## a-Ga-Zn-O (cation ratio Ga:Zn = 5:1), Ga atom (bonded to 4 O; 3.27 Å from the defect) at interstitial H (charge -1; as H on metal; nearest metals Zn at 1.7 Å, Ga at 1.7 Å, Ga at 2.6 Å, Ga at 2.6 Å and Ga at 3.3 Å)
LAK on r2SCAN geometries results
remark: such values missed their lab check; a learned potential made the glass; usually not the lowest form at this charge; the sign means little, as η is near 1
nuclear quadrupole coupling constant C_Q of ⁷¹Ga: -12.2 MHz

## a-In-Ga-O (cation ratio In:Ga = 1:5), Ga atom (bonded to 4 O; 3.30 Å from the defect) at an O vacancy (charge 0; the missing O was bonded to 4 Ga; nearest metals Ga at 1.5 Å, Ga at 2.0 Å, Ga at 2.3 Å, Ga at 2.4 Å and Ga at 3.3 Å)
HSE06 on r2SCAN geometries results
remark: such values missed their lab check; a learned potential made the glass
nuclear quadrupole coupling constant C_Q of ⁷¹Ga: 27.9 MHz